{"formula": "CuGd2CsS4", "sg": "#63", "xc": "r²SCAN+rVV10", "remark": "without scattering by spins", "a-axis lattice thermal conductivity at 300 K (r2SCAN, phonon BTE) [W m⁻¹ K⁻¹]": 4.73, "κL along b at 300 K (r2SCAN, phonon BTE) [W m⁻¹ K⁻¹]": 2.82, "lattice thermal conductivity along [001] at 300 K obtained by solving the BTE with r2SCAN force constants [W m⁻¹ K⁻¹]": 2.91, "average lattice thermal conductivity κL at 300 K without isotope scattering (Boltzmann transport equation, r2SCAN) [W m⁻¹ K⁻¹]": 3.52, "lattice thermal conductivity along the most conductive direction at 300 K (BTE, r2SCAN) [W m⁻¹ K⁻¹]": 4.73}